According to hybrid DFT (HSE06), Sn₂Au₂PdSb₂ in No. 12 has a calculated band gap with spin-orbit coupling of 0.00 eV.
At the DFT (r2SCAN) level, TiTaRh6 in P4/mmm shows a calculated band gap with spin-orbit coupling of 0.00 eV.
At the DFT (r2SCAN) level, AuRh₂Ta in No. 59 shows a calculated band gap with spin-orbit coupling of 0.00 eV.
At the DFT (r2SCAN) level, WVTa₆ in No. 65 shows a calculated band gap with spin-orbit coupling of 0.00 eV.
According to DFT (r2SCAN), BaAu2GaAl in P4/nmm has a calculated band gap with spin-orbit coupling of 0.00 eV.
According to DFT (r2SCAN), AlNb₄Sb₂ in No. 140 has a calculated band gap with spin-orbit coupling of 0.00 eV.
At the hybrid DFT (HSE06) level, BaTeSe in Imm2 shows a calculated band gap with spin-orbit coupling of 0.00 eV.
According to DFT (r2SCAN), Pt₅Ge in No. 2 has a calculated band gap with spin-orbit coupling of 0.00 eV.
At the DFT (r2SCAN) level, Pt₂BaSb₂ in No. 11 shows a calculated band gap with spin-orbit coupling of 0.00 eV. As measured, Pt2BaSb2 (CaBe2Ge2 type, P4/nmm) has a band gap of 0 eV (a metal, no gap).
According to DFT (r2SCAN), NiHf₂Ge in No. 11 has a calculated band gap with spin-orbit coupling of 0.00 eV.
At the DFT (r2SCAN) level, PdCuAu5 in Cmmm shows a calculated band gap with spin-orbit coupling of 0.00 eV.
At the r²SCAN+U+rVV10 level, NiI3 in R-3 shows a calculated band gap with spin-orbit coupling of 0.00 eV.
According to hybrid DFT (HSE06), PbAu₂P₂ in No. 63 has a calculated band gap with spin-orbit coupling of 0.00 eV.
At the DFT (r2SCAN) level, USeF in P-6m2 shows a calculated band gap with spin-orbit coupling of 0.00 eV.
According to DFT (r2SCAN), Pt₂SbS₄ in No. 88 has a calculated band gap with spin-orbit coupling of 0.00 eV.
According to DFT (r2SCAN), Au₅YLa₄ in No. 123 has a calculated band gap with spin-orbit coupling of 0.00 eV.
At the r²SCAN+rVV10 level, Mg5SnBr12 in C2/m shows a calculated band gap with spin-orbit coupling of 3.29 eV.
At the r²SCAN+rVV10 level, Rh₂Mn₃Te₈ in No. 12 shows a calculated band gap with spin-orbit coupling of 0.00 eV.
According to DFT (r2SCAN), SnAgP₁₄ in No. 62 has a calculated band gap with spin-orbit coupling of 0.00 eV.
At the DFT (r2SCAN) level, YSc2MgPt4 in R-3m shows a calculated band gap with spin-orbit coupling of 0.00 eV.
According to hybrid DFT (HSE06), Na2CdSn in P63/mmc has a calculated band gap with spin-orbit coupling of 0.00 eV.
According to DFT (r2SCAN), HfSe in No. 194 has a calculated band gap with spin-orbit coupling of 0.00 eV.
At the r²SCAN+rVV10 level, Sr3Th2PaP6 in C2/m shows a calculated band gap with spin-orbit coupling of 0.00 eV.
At the DFT (r2SCAN) level, Tl₂CoPuCe₆ in No. 225 shows a calculated band gap with spin-orbit coupling of 0.00 eV.